Task: estimate the HSE06 hybrid DFT result for substitutional nickel on the hafnium site (Ni_Hf) in monoclinic hafnium oxide (space group P2_1/c) (charge -1, spin 1/2, about C1 symmetry, nucleus: Ni with 6 O at 1.86 to 2.22 Å, part of the defect and with the most spin) (remark: not checked against measurements; the ground state is unsure).
Answer: ⁶¹Ni quadrupole coupling constant -38.1 MHz and quadrupole asymmetry parameter 0.14